Computed values

1. Ga$_3$AlP$_2$As$_2$ [Fmm2], substitutional silicon impurity at the phosphorus site (Si$_{P}$), 1-in-8 replacement: HSE06 calculated largest energy gap near the Fermi level 1.525 eV, calculated energy separation between the highest filled and lowest empty states 0.000 eV
2. LuCoH$_3$ [Cmcm], neutral hydrogen vacancy (V$_{H}$) (4-fold site), 30 atoms per supercell: r²SCAN+rVV10 electronic density of states near the Fermi level (within about 0.4 eV) 0.198 states/eV per atom
3. KGaSe2 [C2/c]: PET-OMat-S (machine-learned potential) volume 31.7 Å^3/atom
4. corundum-type V2O3 [R-3c], (11-20) surface, 7.2 Å film: HSE06 (remark: doubtful: it includes the strain energy of another functional's geometry) surface formation energy 1.57 J m-2
5. Ga$_2$O$_3$ [Pbcn]: HSE06 calculated lowest direct band-gap energy E$_{dir}$ 4.485 eV; vs measured: Ga2O3 (β, C2/m): smallest direct gap = 4.9 eV (ARPES)
6. CaAuAs [P$\bar{6}$m2], (11$\bar{2}$0) surface, 19.5 Å slab: BEEF-vdW (remark: doubtful: it includes the strain energy of another functional's geometry) surface formation energy 0.68 J m-2
7. NbIrPb [F$\bar{4}$3m]: HSE06 longitudinal sound velocity v$_l$ (polycrystalline) 4.497 km/s, polycrystalline transverse sound velocity 2.229 km/s, θ$_D$ from elastic constants 272.5 K
8. LuBiO3 [R3c], (11-20) surface, 11.8 Å film: HSE06 surface formation energy 1.02 J m-2
9. Hf$_2$Ti$_4$In$_3$ [C2/m]: r²SCAN lattice parameter a 14.93 Å, lattice parameter b 3.212 Å, c-axis lattice parameter 7.899 Å
10. HfCoGe [P4/nmm]: LDA electronic density of states near the Fermi level (within about 0.4 eV) 0.735 states/eV per atom
11. SnGeSe$_3$ [P2$_1$/c], two-dimensional crystal, 2-layer stack: HISS calculated lowest direct band-gap energy E$_{dir}$ 1.915 eV, hole conductivity effective mass (directional harmonic mean) 0.479 m_e
12. Rb2CdF4 [I4/mmm], (001) surface, 20.7 Å film: LDA+SOC electron affinity χ 2.37 eV
13. MoCuAl$_2$ [P4/mmm], substitutional indium impurity at the aluminum site (In$_{Al}$), doped with 25% indium: r²SCAN electronic density of states near the Fermi level (within about 0.4 eV) 0.387 states/eV per atom, spin polarisation in the vicinity of the Fermi level 21.02 %, M$_{tot}$ per cell 1.273 μ_B, largest on-site spin moment 0.572 μ_B
14. Mg$_3$ZnO$_4$ [Imm2], neutral magnesium antisite on the zinc site (Mg$_{Zn}$), 32 atoms per supercell: HSE06 calculated largest energy gap near the Fermi level 4.380 eV, calculated energy separation between the highest filled and lowest empty states 4.380 eV
15. Sc$_3$InAl$_2$N$_6$ [C2/m], neutral nitrogen vacancy (V$_{N}$) (next to 3 Al and 3 Sc), 36-atom host supercell, chemical potentials taken from the elemental phases: r²SCAN defect formation enthalpy ΔH$_f$ 4.48 eV
16. CoNi2AuN [P2/m], C substituting for N, 1 in 6: PBEsol lattice parameter a 3.731 Å, lattice parameter b 3.808 Å, c-axis lattice parameter 3.808 Å, ⟨d$_{NN}$⟩ (dopant site, 6-fold coordination) 1.886 Å, ΔV$_{atom}$/V$_{atom}$ 0.092 %
17. La$_2$Ru$_3$Co [R$\bar{3}$m], neutral lanthanum antisite on the cobalt site (La$_{Co}$), 24 atoms per supercell: PBEsol electronic density of states near the Fermi level (within about 0.4 eV) 1.234 states/eV per atom, M$_{tot}$ per cell 0.000 μ_B, largest on-site spin moment 0.000 μ_B
18. NbRh$_2$Al [P4/mmm], (110) surface, 4.1 Å slab: HSE06 calculated band-gap energy 0.00 eV
19. CuCoCr$_4$S$_8$ [F$\bar{4}$3m]: PBEsol+DMFT long-time d-shell moment in the paramagnet (maximum over sites) 3.013 μ_B, largest instantaneous d-shell moment m$_{inst}$ 3.268 μ_B
20. Y$_2$Pt$_6$P [R$\bar{3}$m], (0001) surface, 11.3 Å slab: HSE03 calculated band-gap energy 0.00 eV
21. AgSb$_2$Te$_4$ [R$\bar{3}$m], two-dimensional crystal, 2-layer stack: rVV10 electronic density of states near the Fermi level (within about 0.2 eV) 0.595 states/eV per atom
22. Y2Sc2BBr5 [C2/m]: LDA electronic density of states near the Fermi level (within about 0.4 eV) 0.413 states/eV per atom
23. Ti$_5$Co$_6$Ni [Immm], (001) surface, 11.8 Å slab: PET-OMat-S (machine-learned potential) surface formation energy 2.08 J m-2
24. HfPdSi [P$\bar{6}$2m], (10$\bar{1}$0) surface, 18.9 Å slab: HISS (remark: doubtful: it includes the strain energy of another functional's geometry) surface formation energy 2.11 J m-2
25. Nb$_2$V$_2$B$_3$ [C2/m]: r²SCAN electronic density of states near the Fermi level (within about 0.4 eV) 0.416 states/eV per atom, G$_{VRH}$ 127.1 GPa, Young's modulus (Voigt–Reuss–Hill average) 312.1 GPa, VRH Poisson's ratio 0.228, longitudinal sound velocity v$_l$ (polycrystalline) 7.638 km/s, polycrystalline transverse sound velocity 4.535 km/s
26. YCo$_3$Ga$_2$ [P6/mmm], neutral yttrium vacancy (V$_{Y}$) (18-fold site), 36 atoms per supercell: HSE06 (remark: doubtful) M$_{tot}$ per cell 23.1 μ_B
27. EuMg$_2$H$_6$ [P4/mmm], substitutional cadmium impurity at the magnesium site (Cd$_{Mg}$), 1-in-8 replacement: PBEsol lattice parameter a 3.671 Å, c-axis lattice parameter 8.020 Å, ⟨d$_{NN}$⟩ (dopant site, 5-fold coordination) 1.929 Å, ΔV$_{atom}$/V$_{atom}$ 0.592 %
28. V$_3$GaC [Cmcm]: r²SCAN+SOC electronic density of states near the Fermi level (within about 0.2 eV) 0.576 states/eV per atom
29. SnGePt$_2$O$_8$ [Immm]: HISS calculated band-gap energy 2.62 eV
30. Ga$_3$AlN$_2$P$_2$ [Amm2], substitutional lead impurity at the aluminum site (Pb$_{Al}$), 1-in-4 replacement: MACE-MPA-0+D3(BJ) (machine-learned potential) substitution energy 2.79 eV
31. La2Ni2Zn [C2/m]: PBEsol electronic density of states near the Fermi level (within about 0.4 eV) 0.800 states/eV per atom, G$_{VRH}$ 22.78 GPa, Young's modulus (Voigt–Reuss–Hill average) 62.45 GPa, VRH Poisson's ratio 0.371, longitudinal sound velocity v$_l$ (polycrystalline) 3.766 km/s, polycrystalline transverse sound velocity 1.706 km/s
32. MgZrSb2 [P-3m1], (10-10) surface, 14.1 Å film: PET-OMat-S (machine-learned potential) surface formation energy 0.67 J m-2